With r²SCAN, we obtain for Hf2ZnN (P63/mmc) a minimum Hf–N interatomic distance of 2.23 Å and a minimum Hf–Zn interatomic distance of 2.90 Å.

With r2SCAN+rVV10, we obtain for the palladium telluride Pd₃Te₈ (No. 148) a minimum Pd–Te interatomic distance of 2.67 Å.

Calculations on Co5MnS8 (F-43m) with r²SCAN yield a minimum Co–S interatomic distance of 2.26 Å and a minimum Mn–S interatomic distance of 2.31 Å.

Calculations on TiNb₁₄V intermetallic (No. 123) with r²SCAN yield a nearest-neighbour Nb–Nb distance of 2.83 Å, a minimum Nb–V interatomic distance of 2.83 Å and a minimum Ti–Nb interatomic distance of 2.86 Å.